Simulation summary

According to DFT (PBE), the point defect Sn_i^{0} in wurtzite SnC in #186 (36-atom cell) has a calculated maximum bandgap in the neighbourhood of the Fermi energy of 0.203 eV and a calculated E_gap (HOMO-LUMO) of 0.000 eV.
At the DFT (PBEsol) level, the (11-20) face of trigonal Al2InN2P in #156 (5.2 Å film) shows a surface energy of 1.09 J m-2.